Computed values

r2SCAN gives HgGeO3 in R32 a unit-cell edge length a of 5.508 angstrom, a c lattice constant of 13.44 angstrom, a calculated density of 9.065 g/cm³ and an average nearest-neighbor distance of 1.986 angstrom.
PBEsol predicts that ReIrCu2N6 (rhenium iridium copper nitride) in R-3, #148 (under 12 GPa) has a unit-cell edge length a of 5.029 angstrom, a c lattice constant of 13.25 angstrom, a calculated density of 10.12 g/cm³, an average nearest-neighbor distance of 1.918 angstrom, a minimum distance from Re to its nearest neighbors of 1.957 angstrom and a longest Re bond length in the first coordination shell of 1.957 angstrom.